Calculated properties

Within DFT-LDA, 4H-SnS2 is found to have a volume of 21.5 Å³/atom.

AlGa3S4Cl4 (Cm) was studied in HSE06+D3, where its volume equals 24.5 Å³/atom.

CuPdNi2Al2 (Amm2) was studied in DFT (PBEsol), where its energy of formation equals -0.47 eV/atom.

Within PET-MAD-S 1.6 (machine-learned potential), RbCaSbCl6 (P312) is found to have an elastic constant C44 of 6.78 GPa, a Poisson's ratio (Hill average) of 0.344, a longitudinal speed of sound in a polycrystal of 2.813 km/s, a transverse speed of sound in a polycrystal of 1.372 km/s and an elastic Debye temperature of 141.3 K.

CsZnCdBO3Cl2 (R3) was studied in HSE06 hybrid DFT, where its computed band gap equals 4.78 eV.

Within DD-RSH-CAM, AgAlTe2 (Pna21) is found to have a computed smallest direct gap of 2.431 eV. When AgAlTe2 (chalcopyrite, I-42d) is measured, the band gap is 2.2 eV.

GdRhGa (P-62m) was studied in r2SCAN meta-GGA, where its net moment equals 2.40 μB/atom.

CrNi2AuN (P4/mmm) was studied in DFT (PBEsol) (remark: not the ground state), where its density equals 11.25 g/cm³, its mean distance to the nearest neighbour equals 2.066 Å, its lattice constant a equals 3.857 Å, its lattice constant c equals 3.773 Å and its mean distance from the Ni site to its 2 nearest neighbours equals 1.928 Å.